## p(2×2)-reconstructed Si(100) slab (initially adsorbate-free, tilted dimers) with HF added at an areal density of 0.8 nm⁻², recoil ejection of F from the surface, fluorine at the very top of the slab, attached through 1 F–Si bond, recoiling perpendicularly outward, 0 K, 1.18 nm² cell
r²SCAN molecular dynamics results
remark: this method missed its lab check on differences between elements' cohesive energies; from the kinematics of one elastic head-on hit from behind, so not a sputtering threshold
minimum incident He ion energy to reach the recoil threshold: 11.7 eV
minimum incident Ne ion energy to reach the recoil threshold: 6.73 eV
minimum incident Ar ion energy to reach the recoil threshold: 7.69 eV
minimum incident Kr ion energy to reach the recoil threshold: 11.2 eV
minimum incident Xe ion energy to reach the recoil threshold: 15.2 eV
minimum incident electron energy to transfer the threshold recoil energy: 55.2 keV